Calculated properties

the gas-phase reaction MoCl5 + Si(OOH)(OSiH3)3 → Mo(OOSi(OSiH3)3)Cl4 + HCl, second reactant: a molecular model of a hydroperoxide; surface modeled: silica by ωB97X-D3(BJ) => first reactant's reacting Mo–Cl bond length 2.28 Å, Mayer bond order in reactant 1 of the Mo–Cl bond involved in the reaction 1.13, Hirshfeld charge of Mo in the first reactant 0.65 e, r(H-O) for the reacting bond of reactant 2 0.97 Å, BO_Mayer(H–O) of the reacting bond in reactant 2 0.96
aqueous Si(NH2)3-NHSi(OH)3, before any attack on the bond shown by the dash by ωB97M-V/SMD//B3LYP-D4 => Si–N(leaving group) Wiberg bond index 0.74, IAO atomic charge at the Si centre 1.75 e, partial charge on the leaving nitrogen from intrinsic atomic orbital analysis -1.22 e, energy of the highest occupied molecular orbital -9.417 eV, E(LUMO) (may correspond to a diffuse state) 0.609 eV
diamond (carbon), Cl at a substitutional site, charge +2, spin 1/2, about C3v symmetry, nucleus: Cl with 4 C at 1.73 to 2.05 Å, part of the defect, 2.05 Å from the atom with the most spin by HSE06 (remark: the isotropic part lacks core polarization; in a test radical the isotropic part was over 25% off the all-electron value) => ³⁵Cl A-tensor eigenvalue with the smallest absolute value 60.2 MHz, intermediate-magnitude principal value of the ³⁵Cl hyperfine tensor 60.2 MHz, chlorine-35 hyperfine interaction principal value of greatest magnitude 141 MHz
elementary step Si<sub>2</sub>H<sub>6</sub>* → SiH<sub>3</sub>SiH<sub>2</sub>* + H* on (CH<sub>3</sub>)<sub>3</sub>CN-covered Mo(110) with 2.9 preadsorbed (CH<sub>3</sub>)<sub>3</sub>CN per nm², periodic surface cell of 1.75 square nanometres by harmonic transition-state theory on r2SCAN+rVV10//rev-vdW-DF2 (remark: the same calculation in rev-vdW-DF2 missed its lab check on clean surfaces' barriers; it may split as it lands; the saddle is mainly another motion than the bond's breaking) => log10(k<sub>f</sub>/s⁻¹) at 200 °C 9.2, log10(k<sub>f</sub>/s⁻¹) at 300 °C 9.6, log10(k<sub>f</sub>/s⁻¹) at 400 °C 9.9